Task: estimate the r2SCAN+rVV10 with HSE06 band edges result for the half-Heusler YPtSb(110)/orthorhombic LaGaO3(100) heterointerface.
Answer: valence band lineup (YPtSb measured from LaGaO3) 3.78 eV and conduction band lineup (YPtSb measured from LaGaO3) -1.08 eV

Task: estimate the r2SCAN+rVV10 result for Pm-3m ZrIr3(110) on Pnma NaMgF3(001).
Answer: shortest distance across the interface 2.14 Å and interfacial dipole energy 0.354 eV

Q: What does r2SCAN+rVV10 with HSE06 band edges give for the cubic CoSi2(110)/tetragonal NiSi3P4(102) contact (remark: this method failed a lab check: a barrier's change between two metals on one substrate)?
A: The n-type barrier height is 0.439 eV and the p-type barrier height is 0.473 eV.

Task: estimate the r2SCAN+rVV10 result for P4/nmm NaMgAs(101) on Pnma CsPbBr3(010).
Answer: W_sep 0.681 J/m², shortest distance across the interface 2.62 Å and interfacial dipole energy -1.62 eV